[PBEsol on HSE06 geometries] alpha-Al2O3 in R-3c, complex of Hf substituting for Al and C substituting for O (HfAl–CO), charge 0, spin 1/2, about C1 symmetry, nucleus: Al with 5 O at 1.87 to 2.06 Å and 1 C at 1.91 Å, 1.91 Å from the atom with the most spin (remark: the isotropic part lacks core polarization): ²⁷Al isotropic hyperfine coupling constant = -32.1 MHz, ²⁷Al anisotropic hyperfine constant b (A∥ = a + 2b) = -0.62 MHz
[PBEsol on HSE06 geometries] wurtzite AlN, complex of Si substituting for Al and O substituting for N (SiAl–ON), charge +1, spin 1/2, about Cs symmetry, nucleus: Al with 4 N at 1.88 to 1.91 Å, 2.99 Å from the atom with the most spin, mean of 2 alike (remark: this charge is never the stable one; the isotropic part lacks core polarization): ²⁷Al isotropic hyperfine coupling constant = 7.41 MHz, ²⁷Al anisotropic hyperfine constant b (A∥ = a + 2b) = 1.21 MHz